Computed values

## TaMo3S6Se2 (Imm2), -1% uniaxial strain along [100]
PBE+D3(BJ) results
longest distance from S to its first shell of neighbours: 2.447 Å
mean transverse strain: 0.172 %

## Ti2CrCN2 (P3m1), on the lattice of Ti2HfCN2
PBE results
remark: doubtful
density of states within about 0.2 eV of the Fermi level: 0.305 states/eV per atom
spin polarisation near the Fermi level: -42.19 %

## CdZnSeTe (Pmm2), +1% biaxial strain in the (001) plane
Stillinger-Weber (force field) results
volume: 28.3 Å³/atom

## TaNbCN (No. 123), (001) in-plane biaxial strain of -2.4%
r2SCAN results
lattice constant a: 3.061 Å
lattice constant c: 4.494 Å
density: 11.82 g/cm³
mean distance to the nearest neighbour: 2.165 Å
shortest distance from Nb to its first shell of neighbours: 2.165 Å
longest distance from Nb to its first shell of neighbours: 2.247 Å

## indium gallium aluminum oxide (InGaAl₂O₆) (No. 8), uniaxial strain ∥ [100]: -3%, transverse dimensions constant
PBE+D3 results
electron effective mass: 0.28 m_e

## Sn₅S₃Se₇ (No. 8)
PBE+D3(BJ) results
lattice constant a: 13.59 Å
lattice constant b: 3.790 Å
lattice constant c: 14.45 Å
density: 5.558 g/cm³
mean distance to the nearest neighbour: 2.662 Å
β of the conventional cell: 93.98 °

## Ga₂AlBAs₄ (No. 156), uniaxial strain ∥ [1-100]: -4.5%, transverse dimensions constant
HSE06 results
remark: doubtful: the step to a band edge, which was taken from another method's bands, may not hold here
calculated smallest direct gap: 0.529 eV

## W3TiSe4Te4 (Pmm2)
PBE+D3(BJ) results
density of states within about 0.4 eV of the Fermi level: 0.338 states/eV per atom